First-principles data

According to r²SCAN+rVV10, La₂Te₅ in Cmcm, orthorhombic has a mean Bader basin volume (La) of 22.4 Å³ and a mean Bader basin volume (Te) of 36.0 Å³.

At the r²SCAN level, TiTa₂B₆ in P6/mmm, hexagonal shows a nearest neighbours (B–B) of 1.76 Å, a nearest neighbours (Ti–B) of 2.40 Å and a nearest neighbours (Ta–B) of 2.42 Å.

According to r²SCAN, CaHf(AsO₄)₂ in C2/m, monoclinic has an electrons per atom (filled shells, O 2p) of 5.0 and a band centre from the valence band top (filled shells, O 2p) of -2.55 eV.

According to r²SCAN, Pu2Ni2Sn in P4/mbm has a net magnetic moment of 0.0 μB/atom.

According to r²SCAN+rVV10, Tl₃YPu₂Se₆ in C2/m, monoclinic has an electrons per atom (filled shells, Tl 6s) of 1.9, a band centre from the valence band top (filled shells, Tl 6s) of -4.68 eV, an electrons per atom (filled shells, Tl 6p) of 0.9, an electrons per atom (filled shells, Y 4d) of 1.7, an electrons per atom (filled shells, Pu 6d) of 2.0 and an electrons per atom (filled shells, Pu 5f) of 5.3.

According to r²SCAN, Sc₂TeSe in P6₃/mmc, hexagonal has an interband ε2 (0.5 eV) of 62, an interband ε2 (0.75 eV) of 43, an interband ε2 (1 eV) of 24, an interband ε2 (1.25 eV) of 17, an interband ε2 (1.5 eV) of 18 and an interband ε2 (2 eV) of 8.0.

At the r²SCAN+rVV10 shifted to the HSE06 gap level, KAg₃HfS₄ in P-43m, cubic shows a refractive index at long wavelengths of 2.17, an electronic permittivity of 4.73, a refractive index at 589 nm of 2.28, an onset of direct absorption at 1 per μm of 3.14 eV, a calculated onset above band gap of 0.72 eV and an onset of direct absorption at 10 per μm of 4.27 eV.

At the r²SCAN+rVV10 level, Ba₅AcS₆ in C2/m, monoclinic shows a mean Bader charge (Ba) of 1.40 e, a mean Bader charge (Ac) of 1.99 e and a mean Bader charge (S) of -1.50 e.

According to r²SCAN+U shifted to the HSE06 gap, Y₂MgMnO₆ in P2₁/c, monoclinic has an onset of direct absorption at 1 per μm of 4.31 eV, a calculated onset above band gap of 0.25 eV, an onset of direct absorption at 10 per μm of 4.55 eV, a direct absorption at 589 nm of 0.00 per μm and an efficiency of an ideal solar cell 0.5 μm thick by direct absorption of 0.0 %.

At the r²SCAN level, Y₁₂Ru₃In₂ in I4/mmm, tetragonal shows an electrons per atom (filled shells, In 5p) of 2.7 and a band centre from the Fermi level (filled shells, In 5p) of -1.53 eV.

According to r²SCAN, SrRhPdGa₂ in I-4m2, tetragonal has a shear modulus of 41.1 GPa, a Young's modulus of 105 GPa, a Poisson ratio of 0.28, a density of 7.42 g/cm³, a hydrostatic bulk modulus of 76.5 GPa and a universal anisotropy index of 0.43.

At the r²SCAN level, Zn₅Ga in Amm2, orthorhombic shows a nearest neighbours (Zn–Zn) of 2.55 Å and a nearest neighbours (Zn–Ga) of 2.62 Å.

According to r²SCAN+rVV10, C₃₁H₁₆BF₁₃N₂ in P1, triclinic has a volume of 10 Å³/atom.

At the r²SCAN level, NaCl-type radium oxide shows an elastic constant (C11) of 116 GPa, an elastic constant (C12) of 43.2 GPa and an elastic constant (C44) of 29.7 GPa.

At the r²SCAN+rVV10 level, C₂₄H₂₆O₆S₂ in P-1, triclinic shows a field gradient Vzz (S) of -20.3 ×10²¹ V/m², a field gradient's asymmetry (S) of 0.36, a quadrupole coupling size (S) of 34.1 MHz and a highest NQR line (S) of 17.4 MHz.

According to r²SCAN, GdTa₃O₉ in C2/m, monoclinic has an electron density of states mass of 1.1 m_e, an effective density of conduction states at 300 K of 3.1e+19 per cm³, a distance to the next conduction band of its spin of 0.38 eV, a hole mass of 1.7 m_e, a hole density of states mass of 2.6 m_e and an effective density of valence states at 300 K of 1e+20 per cm³.

According to r²SCAN, Pa2O5 in C2/c has a hole mass (normal to the bc plane) of 0.40 m_e, a hole mass (along b) of 1.6 m_e and a hole mass (along c) of 2.1 m_e.

According to r²SCAN, Co3Pt13 in Amm2 has a mean Bader charge (Co) of 0.69 e and a mean Bader charge (Pt) of -0.16 e.

At the r²SCAN level, Nb₂Ru₃Zn in Cmmm, orthorhombic shows a resistivity times mean free path along worst axis of 39.5 ×10⁻¹⁶ Ω m².

At the r²SCAN+rVV10 level, PbVO₃Cl in Pnma, orthorhombic shows an energy above hull of 0.0 meV/atom, a cohesive energy of 5.12 eV/atom, a density of 6.08 g/cm³ and a formation energy with spin-orbit coupling of -2.080 eV/atom.

According to r²SCAN, Ca2Pd3As in R-3m has a colour CIELAB (L*) of 80, a colour CIELAB (a*) of -1, a colour CIELAB (b*) of 2 and a colour CIELAB (C*) of 2.

According to r²SCAN, EuC₂ (europium dicarbide) in C2/c, monoclinic has a log moment slope with log volume of 0.09 and a hydrostatic bulk modulus of 51.6 GPa.

According to r²SCAN, PtInGa₄ in P2₁/m, monoclinic has an electrons per atom (filled shells, Pt 5d) of 8.9, a band centre from the Fermi level (filled shells, Pt 5d) of -4.29 eV, an electrons per atom (filled shells, In 5s) of 1.1, a band centre from the Fermi level (filled shells, In 5s) of -5.18 eV, an electrons per atom (filled shells, In 5p) of 1.7 and a band centre from the Fermi level (filled shells, In 5p) of -4.40 eV.

According to r²SCAN, La4IrSn in P21/m has a nearest neighbours (La–Ir) of 2.84 Å and a nearest neighbours (La–Sn) of 3.29 Å.